DFT results

Crystal	System	Functional	Remark	Result
amorphous Al2O3 with 7.2 OH groups/nm²	N atom (bonded to 2 C and Al; one of 2 alike) of intact adsorbed Al(NMe2)3, coverage 0.90 per nm²	HSE06 ΔSCF on r²SCAN+rVV10 geometries	its lab check passed, but had no case like this; one small patch, and a learned potential made the glass; the surface is metastable, as it has a lower form; at best metastable, as a reacted form is lower; a bond of the surface opens	N 1s XPS binding energy referred to the vacuum level of the surface before adsorption and calibrated to a single measured peak 402.75 eV
clean a-InGaZnO4 slab	N atom (bonded to 2 H and C, and to Zn of the surface; donating an H bond to O) of intact adsorbed aniline, coverage 0.86 per nm²	HSE06 ΔSCF on r²SCAN+rVV10 geometries	its lab check passed, but had no case like this; one small patch, and a learned potential made the glass	N 1s XPS binding energy referred to the vacuum level of the surface before adsorption and calibrated to a single measured peak 406.53 eV
clean monoclinic HfO2(-111) surface	N atom (bonded to 2 H and N, and to Hf of the surface; donating an H bond to O) of intact adsorbed N2H4, coverage 0.76 per nm²	r²SCAN ΔSCF on r²SCAN+rVV10 geometries	its lab check passed, but had no case like this	N 1s XPS binding energy referred to the vacuum level of the surface before adsorption and calibrated to a single measured peak 406.53 eV
AlN(10-10), with one NH2 on each top Al and one H on each top N	surface N atom (bonded to 3 H and Al; donating an H bond to F, donating an H bond to N; 0.1 Å above the adsorbate-free surface's top heavy atom) beside reacted HF (split into F (with no bond to the surface) and H (on N)), coverage 1.08 per nm²	HSE06 ΔSCF on r²SCAN+rVV10 geometries	its lab check passed, but had no case like this; other products may be lower	N 1s XPS binding energy referred to the vacuum level of the surface before adsorption and calibrated to a single measured peak 403.90 eV; N 1s core-level shift with respect to the substrate line 2.96 eV
β-Si3N4(0001) (6.0 NH2/nm², 6.0 NH/nm²)	N atom (in C4H14N3Ti; bonded to 2 C and Ti; accepting an H bond from N; one of 2 alike) of the adsorbed product of the step N-Ti(NMe2)3* + NH3 → N-Ti(NH2)(NMe2)2* + HNMe2 (earlier: Ti(NMe2)4 binds at N-H and loses NMe2 as HNMe2), coverage 0.67 per nm²	r²SCAN ΔSCF on r²SCAN+rVV10 geometries	its lab check passed, but had no case like this; the product may have lower forms	N 1s XPS binding energy referred to the vacuum level of the surface before adsorption and calibrated to a single measured peak 402.03 eV; N 1s core-level shift with respect to the substrate line 1.61 eV; N 1s initial-state shift vs. the substrate line 1.41 eV; core-hole screening contribution to the N 1s BE shift relative to the substrate signal 0.20 eV
clean Cu(111) surface	N atom (bonded to 2 C, and to Cu of the surface) of intact adsorbed imidazole, coverage 1.14 per nm²	PBEsol ΔSCF on r²SCAN+rVV10 geometries	its lab check passed, but had no case like this; the hole is probably overscreened in this small cell	N 1s binding energy (referenced to the Fermi level, calibrated to one measured line) 399.75 eV
amorphous SiO2 with 4.1 OH groups/nm²	N atom (bonded to 2 C and Zr, and to Si of the surface) of intact adsorbed Zr(NMe2)4, coverage 0.69 per nm²	r²SCAN ΔSCF on r²SCAN+rVV10 geometries	its lab check passed, but had no case like this; one small patch, and a learned potential made the glass; the surface is metastable, as it has a lower form; at best metastable, as a reacted form is lower	N 1s XPS binding energy referred to the vacuum level of the surface before adsorption and calibrated to a single measured peak 403.71 eV
clean Ru(0001) surface	N atom (bonded to 2 C and Si, and to Ru of the surface) of intact adsorbed SiMe3(NEt2), coverage 0.99 per nm²	r²SCAN ΔSCF on r²SCAN+rVV10 geometries	its lab check passed, but had no case like this	N 1s binding energy (referenced to the Fermi level, calibrated to one measured line) 399.08 eV
bixbyite In2O3 exposing an adsorbate-free (111) plane	N atom (in C2H6N; bonded to 2 C, and to 2 In of the surface) of the adsorbed product of the step SiMe3(NMe2) → SiMe3* + NMe2*, coverage 0.56 per nm²	r²SCAN ΔSCF on r²SCAN+rVV10 geometries	its lab check passed, but had no case like this; the product may have lower forms	N 1s XPS binding energy referred to the vacuum level of the surface before adsorption and calibrated to a single measured peak 402.89 eV
clean Si(100)-p(2×2) surface with asymmetric dimers	N atom (in C3H10NSi; bonded to H and Si, and to Si of the surface) of reacted SiMe3(NHSiMe3) (split into C3H9Si (on Si) and C3H10NSi (on Si)), coverage 0.85 per nm²	r²SCAN ΔSCF on r²SCAN+rVV10 geometries	its lab check passed, but had no case like this; other products may be lower	N 1s XPS binding energy referred to the vacuum level of the surface before adsorption and calibrated to a single measured peak 402.45 eV
clean W(110) surface	N atom (in C6H17N3Si; bonded to 2 C and Si) of reacted SiH(NMe2)3 (split into C6H18N3Si (on W) and H (on W)), coverage 0.88 per nm²	r²SCAN ΔSCF on r²SCAN+rVV10 geometries	its lab check passed, but had no case like this; other products may be lower; the hole is probably overscreened in this small cell	N 1s binding energy (referenced to the Fermi level, calibrated to one measured line) 398.52 eV
gaseous (ethyldimethylamine)trihydridoaluminium (AlH3(NEtMe2))	N atom (bonded to 3 C and Al), isolated molecule	HSE06 ΔSCF on r²SCAN+rVV10 geometries	its lab check passed, but lacked some of these elements	N 1s binding energy (referenced to the vacuum level, calibrated to one measured line) 406.40 eV; ΔBE(N 1s) vs. gas-phase NH3 (reference N bonded to 3 H) 0.88 eV